Calculated properties

r2SCAN+rVV10 predicts that R-3m Bi4Se3(0001) on I41/amd TiO2(101) (remark: this method failed a lab check: work of separation) has an interface separation energy of 0.31 J/m².
r2SCAN+rVV10 gives palladium diarsenide (110) deposited on nickel disilicide (110) an interface separation energy of 1.76 J/m², a closest atomic contact across the interface of 2.24 angstrom and a ΔΦ (PdAs2 relative to NiSi2) of -0.03 eV.
r2SCAN+rVV10 gives I4/mcm TiSb2(101) on Pm-3m HfRu(110) an interface separation energy of 3.05 J/m², a closest atomic contact across the interface of 2.52 angstrom and a ΔΦ (TiSb2 relative to HfRu) of -0.04 eV.
r2SCAN+rVV10 predicts that copper gallium diselenide (101) deposited on thorium(IV) nitride (0001) has an interface separation energy of 0.95 J/m², a closest atomic contact across the interface of 1.87 angstrom and an interfacial dipole energy of 0.79 eV.
r2SCAN+rVV10 predicts that Ir(111) on ZrN(110) (rock salt structure) (remark: this method failed its lab check) has a work of interfacial separation per unit area of 3.61 J/m², a min(W_sep, 2γ_metal) of 3.61 J/m² and a Young contact angle θ_Y of 76 deg.
r2SCAN+rVV10 gives sodium chloride (100) deposited on InGaAs2(001) [zincblende (100)] an interface separation energy of 0.22 J/m², a closest atomic contact across the interface of 2.61 angstrom and an interfacial dipole energy of -0.70 eV.
r2SCAN+rVV10 predicts that yttrium antimonide (100) deposited on nickel monoaluminide (110) has an interface separation energy of 1.59 J/m², a closest atomic contact across the interface of 2.63 angstrom and a ΔΦ (YSb relative to NiAl) of -0.84 eV.
r2SCAN+rVV10 predicts that P63/mmc C(0001) on Fm-3m TbN(100) (remark: this method failed a lab check: work of separation) has an interface separation energy of 0.49 J/m².
r2SCAN+rVV10 predicts that ScPtSb(110) deposited on gallium phosphide (110) has an interface separation energy of 1.30 J/m², a closest atomic contact across the interface of 2.42 angstrom and an interfacial dipole energy of -0.53 eV.
r2SCAN+rVV10 predicts that silver indium telluride (110) deposited on indium antimonide (110) has an interface separation work (W_sep) of 0.91 J/m², a minimum atom–atom separation across the interface of 2.70 angstrom and a dipole at the interface of 0.26 eV.
r2SCAN+rVV10 predicts that platinum(111) deposited on osmium dioxide (110) has a work of interfacial separation per unit area of 2.01 J/m², a min(W_sep, 2γ_metal) of 2.01 J/m², a Young contact angle θ_Y of 93 deg and an interfacial separation of 1.76 angstrom.
r2SCAN+rVV10 gives scandium diboride (0001) deposited on zinc diarsenide (010) (remark: this method failed a lab check: work of separation) an interface separation energy of 2.55 J/m².
r2SCAN+rVV10 predicts that Bi(0001) on ZrN(110) (rock salt structure) has a work of interfacial separation per unit area of 1.24 J/m², a min(W_sep, 2γ_metal) of 0.62 J/m², a Young contact angle θ_Y of 0 deg and an interfacial separation of 2.62 angstrom.
r2SCAN+rVV10 predicts that monoclinic molybdenum dioxide (10-1) deposited on cubic zinc sulfide (110) (remark: this method failed a lab check: work of separation) has an interface separation energy of 0.22 J/m².
r2SCAN+rVV10 gives titanium nitride (001) deposited on W-terminated ditungsten boride (001) a work of interfacial separation per unit area of 3.18 J/m², a min(W_sep, 2γ_metal) of 3.18 J/m² and an interfacial separation of 2.05 angstrom.
r2SCAN+rVV10 predicts that titanium disilicide (010) (Cmcm) deposited on molybdenum(100) has an interface separation energy of 4.73 J/m², a closest atomic contact across the interface of 2.43 angstrom and a ΔΦ (TiSi2 relative to Mo) of 0.33 eV.
r2SCAN+rVV10 gives SrMg2As2(10-11) deposited on barium molybdate (101) an interface separation energy of 0.62 J/m², a closest atomic contact across the interface of 1.99 angstrom and an interfacial dipole energy of 1.40 eV.
r2SCAN+rVV10 gives P4/mmm Ba2Nb5O9(001) on R-3m KNdTe2(10-14) (remark: this method failed a lab check: work of separation) an interface separation energy of 0.79 J/m².
r2SCAN+rVV10 predicts that Im-3m Nb(110) on Pm-3n W(110) has an interface separation energy of 5.41 J/m², a closest atomic contact across the interface of 2.59 angstrom and a ΔΦ (Nb relative to W) of 0.49 eV.
r2SCAN+rVV10 gives dicobalt silicide (001) deposited on V6Si5(010) an interface separation energy of 4.79 J/m², a closest atomic contact across the interface of 2.15 angstrom and a ΔΦ (Co2Si relative to V6Si5) of 0.54 eV.
r2SCAN+rVV10 predicts that Zr2Ni(101) deposited on tungsten disilicide (101) has an interface separation energy of 4.20 J/m², a closest atomic contact across the interface of 2.27 angstrom and a ΔΦ (Zr2Ni relative to WSi2) of -1.57 eV.
r2SCAN+rVV10 predicts that zinc chromite (111) deposited on scandium oxysulfide (0001) has an interface separation energy of 1.04 J/m², a closest atomic contact across the interface of 1.89 angstrom and an interfacial dipole energy of 0.90 eV.
r2SCAN+rVV10 gives Nb3Se4(10-10) deposited on rubidium telluride (110) (remark: this method failed a lab check: work of separation) an interface separation energy of 0.38 J/m².
r2SCAN+rVV10 gives lanthanum disilicate (001) deposited on beryllium oxide (10-10) an interface separation energy of 1.32 J/m², a closest atomic contact across the interface of 1.66 angstrom and an interfacial dipole energy of -1.21 eV.